{"formula": "YCuOSe", "sg": "R-3m", "xc": "LDA", "calculated band gap [eV]": 1.04, "observed": "YCuOSe (P4/nmm): optical gap = 2.58 eV (polycrystal, bulk)"}
{"formula": "Pb(HCO2)2", "sg": "P2_1/c", "xc": "HSE06", "calculated band gap [eV]": 4.92}
{"formula": "GaICl4", "sg": "C2", "xc": "rev-vdW-DF2", "calculated band gap [eV]": 1.88}
{"formula": "Na2O2", "sg": "P-6m2", "xc": "HSE06", "calculated band gap [eV]": 3.81}